DFT results

crystal & case & theory & remark & result \\
\hline
Ga-Zn-O in the amorphous phase (Ga:Zn at. ratio 5:1) & O atom (bonded to 3 Ga at 1.89 to 1.94 Å), no defects, quench #7 & r2SCAN with semicore states & such values missed their lab check; a learned potential made the glass & C_Q(¹⁷O) 6.96 MHz \\
amorphous In-Ga oxide (In:Ga = 2:1) & O atom (bonded to 4 In; 3.87 Å from the defect) at an O vacancy (charge +2; the missing O was bonded to 4 In; nearest metals In at 2.3 Å, In at 2.4 Å, In at 2.5 Å, In at 2.8 Å and In at 3.0 Å) & DFT (r2SCAN) & such values missed their lab check; a learned potential made the glass & C_Q(¹⁷O) -2.87 MHz; EFG tensor asymmetry 0.80 \\
amorphous In-Zn oxide (In:Zn = 5:1) & O atom (bonded to 4 In; to 3 In without the defect; 2.71 Å from the defect) at an O vacancy holding two H (charge 0; as two H on metals; the missing O was bonded to 3 In; nearest metals In at 2.0 Å, In at 2.1 Å, In at 2.2 Å, In at 3.3 Å and Zn at 3.3 Å) & DFT (r2SCAN) & such values missed their lab check; a learned potential made the glass & C_Q(¹⁷O) -1.43 MHz; EFG tensor asymmetry 0.73 \\
In-Ga-O in the amorphous phase (In:Ga at. ratio 1:2) & O atom (bonded to 3 Ga; 3.99 Å from the defect) at an O vacancy (charge +2; the missing O was bonded to 3 Ga; nearest metals Ga at 1.9 Å, Ga at 2.1 Å, Ga at 2.4 Å, Ga at 3.1 Å and In at 3.3 Å) & LAK on r2SCAN geometries & such values missed their lab check; a learned potential made the glass & C_Q(¹⁷O) 5.71 MHz \\